Simulation summary

| Compound | Symmetry | Method | Remark | Result |
|---|---|---|---|---|
| Ni<sub>2</sub>PtP | Cmcm | r2SCAN meta-GGA | metallic, and in good metals electrons carry most of the heat | B/G 3.21; longitudinal wave velocity 5.22 km s⁻¹; transverse speed of sound 2.45 km s⁻¹; Debye-averaged speed of sound 2.76 km s⁻¹; θ<sub>Debye</sub> 360 K; amorphous limit of the lattice thermal conductivity 1.1 W/mK |
| BaPd<sub>2</sub>In<sub>3</sub> | Cmcm | r2SCAN meta-GGA | - | hyperbolic window width 0.00 eV; mean imaginary part of the interband dielectric function from 800 to 2500 nm 32 |